Calculated properties

r2SCAN with a full core hole predicts that an O atom (neighbours Ga at 1.87 Å (which has 4 O), Ga at 1.90 Å (4 O), Ga at 1.92 Å (4 O); 2.81 Å from the defect) at an O vacancy (charge 0; the missing O was bonded to 3 Ga; nearest metals Ga at 1.5 Å, Ga at 1.6 Å, Ga at 2.2 Å, Ga at 3.4 Å and Ga at 3.5 Å) in amorphous Ga2O3 (1 eV broadening, energy scale calibrated to ZnO's measured peak) (remark: not checked against measurements; a learned potential made the glass) has an O K-edge absorption cross section at the 1st of 2 peaks of 1.61 Mb and a σ_abs at O K-edge peak 2 of 2 of 0.99 Mb.
r2SCAN+rVV10 gives a shorted capacitor of tetragonal (P4mm) PbTiO3 (001) between Pt(001) electrodes (17 cation planes thick, ending in PbO, fcc Pt strained to fit the film, single domain, with Ba in place of all the outermost cations at its top interface, polarized away from the top interface, planes counted from the interface that the polarization points away from) (remark: not checked against measurements; an interface reacted) an out-of-plane polar offset Δz(cation–anion) at cation plane 13 of 0.42 Å, an out-of-plane polar offset Δz(cation–anion) at cation plane 14 of 0.32 Å, an out-of-plane polar offset Δz(cation–anion) at cation plane 15 of 0.43 Å, an out-of-plane polar offset Δz(cation–anion) at cation plane 16 of 0.32 Å and an out-of-plane polar offset Δz(cation–anion) at cation plane 17 of 0.44 Å.
r²SCAN predicts that Cl bound to a monovacancy in cubic molybdenum in No. 229 (Cl coordinated by 9 Mo) (remark: rough, from a coarse k-mesh) has a relaxation volume of 0.5 Å3.
scalar-relativistic PBE0 gives a pair of neutral Zn and Ag atoms in vacuum (lowest state found, E(AB) − E(A) − E(B)) (remark: not checked against measurements) a pair potential V(r) at r = 0.3 Å of 8813.2 eV, a pair potential V(r) at r = 0.35 Å of 5906.4 eV, a pair potential V(r) at r = 0.4 Å of 4109.1 eV, a pair potential V(r) at r = 0.45 Å of 2966.8 eV, a pair potential V(r) at r = 0.5 Å of 2131.9 eV and a pair potential V(r) at r = 0.6 Å of 1119.6 eV.
r2SCAN+rVV10 predicts that Al-doped tetragonal (P42/nmc) ZrO2 with Al on 18.8% of cation sites and compensating vacancies on 4.69% of O sites (relaxed lattice parameters and positions (zero stress), one Zr26Al6O61 SQS, no configurational averaging) (remark: the tetragonal cell is distorted, and is tetragonal only on average) has a cell volume normalised by the number of cation sites of 32.78 Å3.
B2GP-PLYP-D3(BJ)//ωB97X-D3(BJ) predicts that the gas-phase ion-pair formation e⁻ + SnH(OMe)2 → Sn(OMe)2⁺ (rearranged) + H⁻ + e⁻ (remark: not checked against measurements) has a 0 K thermochemical limit for the reaction of 8.60 eV.
r2SCAN+rVV10 gives a free-standing (011) film of 8 cation layers cut from polar orthorhombic (Pca21) HfO2 (polar axis c, with 1 HCl taken up on each face per 37 Å² cell) (remark: not checked against measurements; it may have no barrier to the lower form; only metastable) a cation interlayer relaxation Δd_1,2 vs. bulk (counted from the P+ surface) of -18.1 %, a cation interlayer relaxation Δd_2,3 vs. bulk (counted from the P+ surface) of 10.4 %, a cation interlayer relaxation Δd_3,4 vs. bulk (counted from the P+ surface) of -3.0 %, a cation interlayer relaxation Δd_4,5 vs. bulk (counted from the P+ surface) of 4.8 %, a cation interlayer relaxation Δd_5,6 vs. bulk (counted from the P+ surface) of -4.1 % and a cation interlayer relaxation Δd_6,7 vs. bulk (counted from the P+ surface) of 7.1 %.
HISS + transition-state theory with r2SCAN prefactors predicts that an interstitial H2 molecule in amorphous In-Zn oxide (In:Zn = 1:1) (mean over sites beside voids) (remark: a learned potential made the glass; not checked against measurements) has a log10 of the lowest-barrier reaction rate (per second) from H2 to metal-bound H and hydroxyl at 100 °C in charge state 0 of 6.2, a log10 of the lowest-barrier reaction rate (per second) from H2 to metal-bound H and hydroxyl at 250 °C in charge state 0 of 7.8 and a log10 of the lowest-barrier reaction rate (per second) from H2 to metal-bound H and hydroxyl at 400 °C in charge state 0 of 8.7.
HSE06-D3(BJ)//r2SCAN+rVV10 with a CCSD(T) cluster correction predicts that the etch step (*O)3SiF + H2O(g) → (*O)2SiF(OH) + *OH (H2O breaking the Si-O back bond) on F-terminated α-cristobalite SiO2(101) (4.9 F nm⁻²) (A_cell = 1.63 nm²) (remark: not checked against measurements) has an adsorption energy ΔE_ads of the unreacted species (more negative = more strongly bound) of -0.26 eV and a reaction energy from separated reactants to product of 0.47 eV.
r2SCAN+rVV10 on rescaled rev-vdW-DF2 geometries predicts that W(110) with subsurface interstitial N (N coverage 5.3 atoms/nm² (3 per cell), most weakly bound atom at its most stable site 2.15–4.3 Å below the surface, the rest staying adsorbed) (remark: the same calculation in rev-vdW-DF2 missed its lab check on pure metals) has an energy with respect to surface-adsorbed N of 3.01 eV.
r2SCAN + T-matrix and Boltzmann transport predicts that Ca substituting for Al in α-aluminum oxide in No. 167 (defects of charge -1 at 1×10²⁰ cm⁻³, no scattering by free electrons or holes, mean over crystal directions) (remark: this method missed its lab check on dopants that give free carriers; the defect's scattering is probably a little low) has a lattice thermal conductivity at 300 K with defect scattering from force-constant changes only of 32.5 W/(m K).
harmonic transition-state theory on optB88-vdW//rev-vdW-DF2 gives the reaction Ru(EtCp)(dmpd)* + H* → Ru(EtCp)* + Hdmpd* on Ru(0001) (Hdmpd: 2,4-dimethyl-1,3-pentadiene, dmpd: 2,4-dimethylpentadienyl) (remark: the same calculation in rev-vdW-DF2 missed its lab check on barriers; the path may rise further; only an estimate, as no saddle converged) a log10 of the reverse rate coefficient in s⁻¹ per surface site at 300 °C, for unit coverages of the reacting species of -15.9.
LDA on r2SCAN+rVV10 geometries predicts that a slab model of the monoclinic Hf0.5Zr0.5O2 (001) surface (P21/c, free-standing, 6 cation layers) (3 H2O adsorbed on each side of the slab per 27 Å² cell, alternating Hf and Zr cation planes) (remark: the same calculation in r2SCAN+rVV10 missed its lab check) has a surface energy per unit area (mean of both faces, relative to the crystal and free H2O at 0 K) of -1.03 J m⁻² and an energy of adsorption on the initially bare film, per H2O (negative when energetically favoured) of -1.623 eV.
r²SCAN gives Mg at the Σ13 (510)[001] symmetric tilt grain boundary in fcc Cu (most compressed Cu substitutional site, solute coverage 1/0.98 nm⁻²) (remark: this method missed its lab check) an impurity segregation energy with respect to the substitutional position in bulk Cu (negative = attractive) of 0.52 eV.
HSE06 on r2SCAN+rVV10 geometries predicts that ZrO2:Sb (Pca2₁, 6.25% cation-site substitution, 1.56% of O sites vacant for charge balance) (σ = 0, Zr30Sb2O63 SQS (one configuration), homogeneous P reversal through P4_2/nmc) (remark: not checked against measurements) has an energy barrier to polarisation reversal, ΔEb of 38.2 meV per formula unit.
transition-state theory on RPBE//r2SCAN+rVV10 predicts that the etch step (*Si)SiF3 → *SiF + SiF2(g) (SiF2 leaving; once the site has reacted with 2 F2) on (2×1)-reconstructed Si(100) carrying one F on every dimer atom (1.18 nm² slab cell) (remark: r2SCAN+rVV10 missed its lab check on barriers; the products lie above the transition state) has a log10 of the barrier-crossing rate constant in s⁻¹ at 25 °C of -18.5, a log10 of the barrier-crossing rate constant in s⁻¹ at 250 °C of -4.9 and a log10 of the barrier-crossing rate constant in s⁻¹ at 600 °C of 2.3.
LAK on r2SCAN geometries gives a Ga atom (bonded to 4 O; 3.05 Å from the defect) at an O vacancy (charge 0; the missing O was bonded to 1 In and 3 Ga; nearest metals In at 1.5 Å, Ga at 1.6 Å, Ga at 2.7 Å, Ga at 2.7 Å and Ga at 3.1 Å) in a-In-Ga-O (cation ratio In:Ga = 1:1) (remark: such values missed their lab check; a learned potential made the glass; includes a lasting rearrangement of the glass; the sign means little, as η is near 1) a ⁷¹Ga quadrupolar coupling constant C_Q of 14.2 MHz.
PBE0-D3(BJ) on r2SCAN+rVV10 geometries gives the reaction Si-O + H2O → Si-OH + H-O of one molecule with one Si-O bond in Si44O66 model of amorphous SiOₓ with x = 1.5 (at one Si–O bond (1.64 Å) chosen for its low-lying transition state, where the attacked Si has 3 O and 1 Si neighbors and the leaving O has 2 Si neighbors and a bond angle of 141°) (remark: the same calculation in r2SCAN+rVV10 missed its lab check on reaction energies; the glass is a bond-switching model) a ΔE_rxn (vs. free molecule + empty glass, negative = favourable) of -0.04 eV.
r2SCAN-D4/SMD//B3LYP-D4 with 12 explicit outer waters predicts that the aqueous-phase ligand exchange [Cu(C3H2O4)(H2O)3] + C3H2O4²⁻ → [Cu(C3H2O4)2(H2O)]²⁻ + 2 H2O (ligand, in any protonation state: malonate) (remark: the same calculation in ωB97M-V/SMD missed its lab check; the method's mean absolute error on like measurements is 1.9 log units) has a log stability constant (log₁₀ K) at 25 °C of 1.3.
PBEsol + dilute-defect thermodynamics gives a Si self-interstitial in orthorhombic yttrium monosilicide in No. 63 (lowest-energy non-dumbbell interstitial found, in an open site) (remark: not checked against measurements) an E_f^eff (300 °C, stoichiometric) of 2.86 eV, an E_f^eff (300 °C, 0.2 at.% excess Si) of 1.60 eV and an E_f^eff (300 °C, 0.2 at.% excess Y) of 5.16 eV.
HSE predicts that a Ge vacancy defect in zincblende Si0.5Ge0.5 (an ordered alloy, charge -1, spin 1/2, about Cs symmetry, nucleus: Ge with 4 Si at 2.40 to 2.47 Å, 5.62 Å from the atom with the most spin) (remark: a lower, rearranged state exists; the state is in doubt; the ground state is unsure; the isotropic part lacks core polarization) has a ⁷³Ge isotropic HF parameter a of -24.8 MHz and an anisotropic ⁷³Ge hyperfine coupling constant b (A∥ = a + 2b) of -2.94 MHz.
PBEsol ΔSCF on r2SCAN+rVV10 geometries predicts that a surface Ga atom (bonded to 3 N, and to O of the adsorbate; level with the adsorbate-free surface's top heavy atom; Ga-N 1.90 to 1.93 Å, Ga-adsorbate O 1.87 Å) beside reacted acetylacetone (enol) (split into C5H7O2 (on Ga) and H (on N)) on bare GaN (10-10) substrate (adsorbed at an areal density of 1.01/nm²) (remark: its lab check passed, but had no case like this; other products may be lower) has a ΔBE(Ga 2p3/2) vs. the substrate peak of 0.64 eV.
LAK on r2SCAN geometries gives an In atom (bonded to 6 O; 3.88 Å from the defect) at an O vacancy (charge +2; the missing O was bonded to 2 In, 1 Ga and 1 Zn; nearest metals Zn at 2.1 Å, In at 2.4 Å, Ga at 2.5 Å, In at 2.7 Å and Zn at 3.3 Å) in amorphous In-Ga-Zn oxide (In:Ga:Zn = 3:1:1) (remark: such values missed their lab check, which had only other elements; a learned potential made the glass; includes a lasting rearrangement of the glass) a nuclear quadrupole interaction constant C_Q(¹¹⁵In) of 127 MHz.
DFT-LDA predicts that a monolayer of SnTe isostructural with SnS (in a form with no polar shift, on the polar form's lattice) (remark: not checked against measurements; it has no polar well) has an E_tot w.r.t. the polar form of 0.00 meV per 4-atom cell.